Computed values

Crystal  Space group  System  Method  Closest zirconium–selenium distance, charge state +1 [Å]  Distance of the Zr atom from the lattice site, charge +1 [Å]  Closest zirconium–selenium distance, charge state -1 [Å]  Distance of the Zr atom from the lattice site, charge -1 [Å]
orthorhombic Sb2Se3  Pnma  Zr on Sb's site, on the 4c site with 5 Se neighbours at a mean 2.84 Å  hybrid DFT (HSE06)  2.72  0.46  2.73  0.45